formula, case, theory, remark, result
"HfO2 (amorphous, 6.7 surface OH per nm²)", "C atom (in C6H17HfN2O; bonded to 3 H and N; one of 2 alike) of the adsorbed product of the step O-Hf(NEtMe)3* + H2O → O-Hf(NEtMe)2(OH)* + HNEtMe (earlier: Hf(NEtMe)4 binds at O-H and loses NEtMe as HNEtMe), at a coverage of 0.84/nm²", HSE06 ΔSCF on r2SCAN+rVV10 geometries, "not checked against measurements; one small patch, and a learned potential made the glass; the product may have lower forms", "C 1s core-level shift (CLS) vs. C bonded to 3 H and N in gas-phase TEMAH, averaged over 4 such atoms -1.15 eV"
adsorbate-free Ru (0001) facet, "C atom (in C9H15Pt; bonded to H, 2 C and Pt, and to Ru of the surface; C-C 1.46 to 1.48 Å, C-Pt 2.42 Å, C-surface Ru 2.24 Å; one of 2 alike) of the adsorbed product of the step Pt(MeCp)Me3 → C9H15Pt* + H* (Pt(MeCp)Me3 dissociates at a C-H bond of the ring's methyl), at a coverage of 0.99/nm²", r2SCAN ΔSCF on r2SCAN+rVV10 geometries, not checked against measurements; the product may have lower forms, "core-level C 1s binding-energy shift (relative to C bonded to H, 2 C and Pt in gaseous Pt(MeCp)Me3, C-C 1.43 Å, C-Pt 2.33 Å, after adding the adsorbate-free surface's work function) -0.30 eV; initial-state part of the C 1s shift (relative to C bonded to H, 2 C and Pt in gaseous Pt(MeCp)Me3, C-C 1.43 Å, C-Pt 2.33 Å, after adding the adsorbate-free surface's work function) 1.93 eV; final-state (screening) part of the C 1s shift (relative to C bonded to H, 2 C and Pt in gaseous Pt(MeCp)Me3, C-C 1.43 Å, C-Pt 2.33 Å, after adding the adsorbate-free surface's work function) -2.23 eV"
Si(100)-(2×1):F with F–Si–Si–F dimers, "C atom (in C6H15O3Si; bonded to 2 H, O and C; one of 3 alike) of reacted Si(OEt)4 (split into C6H15FO3Si (with F from the slab, with no bond to the surface) and C2H5O (on Si)), at a coverage of 0.85/nm²", HSE06 ΔSCF on r2SCAN+rVV10 geometries, not checked against measurements; other products may be lower, "ΔBE C 1s vs. C bonded to 2 H, O and C in Si(OEt)4(g) 0.06 eV"
adsorbate-free Co (0001) facet, "C atom (in C2H6Al; bonded to 3 H and Al; C-Al 1.95 Å) of the adsorbed product of the step AlHMe2 → AlMe2* + H*, at a coverage of 1.19/nm²", RPBE ΔSCF on r2SCAN+rVV10 geometries, not checked against measurements; the product may have lower forms, "core-level C 1s binding-energy shift (relative to C bonded to 3 H and Al in gaseous AlHMe2, after adding the adsorbate-free surface's work function) -1.57 eV"